First-principles data

At the optB88-vdW//rev-vdW-DF2 level, the I adatom on Cp-covered Rh(111) (1.9 Cp nm⁻²) (1.57 nm² cell) (remark: the same calculation in rev-vdW-DF2 missed its lab check on clean surfaces; the clean surface's cell may differ in width) shows a change in adsorption energy from the clean surface (positive if weaker) of 0.03 eV.
At the r2SCAN+rVV10//rev-vdW-DF2 level, NbI<sub>5</sub> adsorbed on the CH<sub>3</sub>-precovered Si-terminated NbSi<sub>2</sub>(10-12) surface (6.5 CH<sub>3</sub>/nm²) (1.53 nm² cell) (remark: the same calculation in rev-vdW-DF2 missed its lab check on clean surfaces; the surface itself rearranges; includes a transfer of charge that depends on the cell, and is probably overstated; an adsorbed state may be short-lived; it may split as it lands; may include a further rebuilding of the surface; it binds differently on the clean surface) shows a change in adsorption energy from the clean surface (positive if weaker) of 2.23 eV.
According to optB88-vdW//rev-vdW-DF2, HCO adsorbed on Ru(10-15) precovered with 2,3-dimethylbutadiene at 1.2 molecules per nm² (1.69 nm² cell, dmbd: 2,3-dimethylbutadiene) (remark: the same calculation in rev-vdW-DF2 missed its lab check on clean surfaces; the clean surface's cell may differ in width) has a change in adsorption energy from the clean surface (positive if weaker) of -0.07 eV.
According to r2SCAN+rVV10//rev-vdW-DF2, SiH3N(CH3)2 adsorbed on Si-terminated IrSi(011) (axes b < a < c) precovered with 3.8 N(CH3)2 per nm² (1.57 nm² cell) (remark: the same calculation in rev-vdW-DF2 missed its lab check on clean surfaces; the layer rearranges into a higher form than its reference, and a lower one may exist; it may split as it lands; a pose with a barely broken bond is lower; an adsorbed state may be short-lived) has a change in adsorption energy from the clean surface (positive if weaker) of 0.97 eV.
At the RPBE//rev-vdW-DF2 level, CH<sub>3</sub>CH<sub>2</sub>O on C<sub>6</sub>H<sub>6</sub>/Mo(110) at a precoverage of 1.7 C<sub>6</sub>H<sub>6</sub>/nm² (1.75 nm² cell) (remark: the same calculation in rev-vdW-DF2 missed its lab check on clean surfaces; the clean surface's cell may differ in width) shows a change in adsorption energy from the clean surface (positive if weaker) of 0.29 eV.
At the optB88-vdW//rev-vdW-DF2 level, Ni(iPr-dad)2 adsorbed on Al/Ni-terminated NiAl(110) precovered with 21.9 Ni per nm² (1.64 nm² cell, iPr-dad: 1,4-diisopropyl-1,4-diazabutadiene) (remark: the same calculation in rev-vdW-DF2 missed its lab check on clean surfaces; it binds differently on the clean surface) shows a change in adsorption energy from the clean surface (positive if weaker) of -1.53 eV.
According to RPBE//rev-vdW-DF2, Ir(C<sub>2</sub>H<sub>4</sub>)<sub>2</sub>(acac) adsorbed on the (111) facet of iridium precovered with 5.6 CO per square nanometre (1.61 nm² cell, acac: acetylacetonate) (remark: the same calculation in rev-vdW-DF2 missed its lab check on clean surfaces; it may split as it lands; it binds differently on the clean surface) has a change in adsorption energy from the clean surface (positive if weaker) of 1.97 eV.
At the r2SCAN+rVV10//rev-vdW-DF2 level, atomic Cl adsorbed on Co/Si-terminated CoSi(100) precovered with 0.6 iPr-dad per nm² (1.56 nm² cell, iPr-dad: 1,4-diisopropyl-1,4-diazabutadiene) (remark: the same calculation in rev-vdW-DF2 missed its lab check on clean surfaces; the energy of spin polarization is rev-vdW-DF2's; the slab's lower magnetic state isn't used; the clean surface's cell may differ in width) shows a change in adsorption energy from the clean surface (positive if weaker) of -0.14 eV.